Simulation summary

Formula & Symmetry & Theory & Atomic volume [Å³ per atom] \\
\hline
CuIn2PS2 & I-4m2 & DFT (r2SCAN) & 22.7 \\